Simulation summary

When the CsIF (110) surface [No. 139] (6.2 Å film) is calculated with HSE, the E_surf is 0.0 J m⁻².

We ran GGA-PBEsol on the potassium tin tribromide (100) surface [No. 63] (4.3 Å film) and found that its nearest-neighbor distance averaged over all atoms is 2.808 Å, its film thickness measured between the outermost atomic centers is 2.763 Å and its shortest interatomic distance is 2.666 Å.

When a neutral vacancy on the Se sublattice (next to 2 Ge and 1 Sn) in a sheet of Ge6SnSe8 (30-atom cell) is calculated with LDA, the electron affinity is 4.6 eV.

When the BaSr3Pd (100) surface [No. 107] (6.0 Å film) is calculated with BLYP, the WF is 0.9 eV.

When a (10-10) surface slab of Pd2AuCuSn4 (about 11 Å thick, with Pb for the outermost Sn) is calculated with HSE, the N(E) within ~0.2 eV of EF is 0.398 states/eV per atom.

When LiH3S2 [C2/m] is calculated with SG4, the computed bandgap energy is 4.1 eV.

When Cs3K2LiBi2 [No. 166] is calculated with AM05, the me* is 0.11 m₀.

We ran HISS on a (010) film of Cs2HOCl (about 9 Å thick (on the ordered crystal's own axes), with Rb for the outermost Cs) and found that its computed bandgap energy is 5.4 eV.

When the (110) surface of Sc2InAlN4 [P4mm] (6.7 Å film) is calculated with HSE, the computed bandgap energy is 2.1 eV.

When Pb substituting for Bi in NiBiF5 [C2/c] (1 in 4) is calculated with r²SCAN (remark: not the ground state), the ΔE_sub is 1.1 eV.

When the SrZn2In (11-20) surface [No. 160] (8.8 Å film) is calculated with HSE (remark: doubtful), the N(E) within ~0.2 eV of EF is 0.477 states/eV per atom.

We ran rVV10 on a neutral vacancy on the Se sublattice (site 2 of 5) in In7GaSe5S3 [No. 156] (48-atom cell, from the pure elements) and found that its formation energy is 1.9 eV.

We ran LDA on the TaAu5 (010) surface [No. 38] (4.2 Å film) and found that its WF is 5.0 eV.

When a free-standing 2D crystal of Zr2TaTe6 [No. 12] (2 layers) is calculated with r²SCAN+D3(BJ), the computed bandgap energy is 0.0 eV.

When the MoRuAl4 (010) surface [No. 65] (12.7 Å film) is calculated with vdW-DF-cx, the WF is 3.7 eV.

When a neutral Li-on-Zn antisite (3-fold site) in LiZnBO3 [No. 2] (48-atom cell, from the pure elements) is calculated with r²SCAN-L (remark: doubtful: it includes the strain energy of another functional's geometry), the formation energy is 0.5 eV.